B1 Ga3 Ta3 [Imm2, no. 44] | r2SCAN | E_f -0.1 eV atom⁻¹
Cu1 Pd1 Sr2 [R3m, no. 160] | r2SCAN | E_f -0.4 eV atom⁻¹
Br2 Cs1 I4 In2 Y1 [P1, no. 1] | MACE-MPA-0 (machine-learned potential) | E_f -1.3 eV atom⁻¹
PtNb2S4Se2 [C2/m] | rVV10 | E_f -0.9 eV atom⁻¹
C5 Ta2 V2 W1 [P3m1, no. 156] | optPBE-vdW | E_f -0.2 eV atom⁻¹
TlSe-type InGaSe₂ | SCAN (remark: doubtful: it includes the strain energy of another functional's geometry) | E_f -0.5 eV atom⁻¹
Al3 Ge1 Sr2 [R3̄m, no. 166] | OFR2 (remark: doubtful: it includes the strain energy of another functional's geometry) | E_f -0.4 eV atom⁻¹
tetragonal strontium titanate [I4/mcm, no. 140] | r2SCAN | E_f -3.5 eV atom⁻¹; vs measured: SrTiO3 (Pm-3m): formation enthalpy = -1680.7 kJ/mol (298 K)
Cd6 S4 Se1 Te1 [P3m1, no. 156] | PBEsol | E_f -0.6 eV atom⁻¹
Cd2 Mg1 S1 Se2 [P3m1, no. 156] | HSE06 (remark: doubtful: it includes the strain energy of another functional's geometry) | E_f -0.9 eV atom⁻¹
Mg2 Sn2 Sr1 [I4/mmm, no. 139] | LAK | E_f -0.4 eV atom⁻¹
TaNb2S2Se4 [P3m1] | optB88-vdW (remark: doubtful: it includes the strain energy of another functional's geometry) | E_f -0.9 eV atom⁻¹
Mg1 Nb2 Sc1 [P4/mmm, no. 123] | r2SCAN | E_f 0.2 eV atom⁻¹
F5 N2 P1 [P1, no. 1] | rVV10 | E_f -1.9 eV atom⁻¹
C4 Ta1 Ti2 W1 [R3m, no. 160] | r2SCAN+SOC (remark: doubtful: it includes the strain energy of another functional's geometry) | E_f -0.7 eV atom⁻¹
Al3 Cu5 [Cmmm, no. 65] | PBEsol | E_f -0.2 eV atom⁻¹
BaCa3Zn2 [P4mm] | PET-OMat-S (machine-learned potential) | E_f -0.1 eV atom⁻¹
N3 Nb2 V1 [Cm, no. 8] | revTPSS (remark: doubtful: it includes the strain energy of another functional's geometry) | E_f -1.2 eV atom⁻¹
Ga4 S2 Se1 Te1 [Cm, no. 8] | HSE06+D3(BJ) | E_f -0.7 eV atom⁻¹
Cu1 Se2 W1 [P6₃mc, no. 186] | r2SCAN | E_f 0.0 eV atom⁻¹
AlIn2Se2S2 [C2/m] | PET-OMat-S (machine-learned potential) | E_f -0.6 eV atom⁻¹
Hf2 N6 Nb1 Ta3 [P6̄m2, no. 187] | HSE06 (remark: doubtful: it includes the strain energy of another functional's geometry) | E_f -1.4 eV atom⁻¹
B1 Ir4 Mg2 Sc2 [I4/mmm, no. 139] | r2SCAN | E_f -0.7 eV atom⁻¹
Al2 Ni1 Y1 [Cmcm, no. 63] | HSE06 | E_f -0.7 eV atom⁻¹
Li1 N2 Ta1 [I4̄2d, no. 122] | SCAN | E_f -1.2 eV atom⁻¹
Li2RbPSeS3 [Cm] | PET-OMat-S (machine-learned potential) | E_f -0.9 eV atom⁻¹
Cd1 Mg1 S1 Se1 [R3m, no. 160] | r2SCAN+SOC | E_f -1.2 eV atom⁻¹
NbMo2 [P4/nmm] | PET-MAD-S 1.6 (machine-learned potential) | E_f 0.0 eV atom⁻¹
C1 Ga1 Hf1 Ti1 [P3̄m1, no. 164] | MS1 (remark: doubtful: it includes the strain energy of another functional's geometry) | E_f -0.8 eV atom⁻¹
Al2 As2 Cs2 S1 [C2/m, no. 12] | RPA@r2SCAN | E_f -1.0 eV atom⁻¹
B1 Ga3 P3 Sb1 [Amm2, no. 38] | PET-OMat-S (machine-learned potential) | E_f -0.2 eV atom⁻¹
B4 Hf1 Ti1 [Immm, no. 71] | HSE06 | E_f -1.1 eV atom⁻¹